Simulation summary

According to r2SCAN+rVV10, a (111)-oriented PbZrO4 surface (P2/c, No. 13) has a surface formation energy of 1.27 J m-2.
At the r2SCAN meta-GGA level, a (0001)-oriented Cu3Ga surface (P63/mmc, No. 194) shows a vacuum work function of 4.88 eV.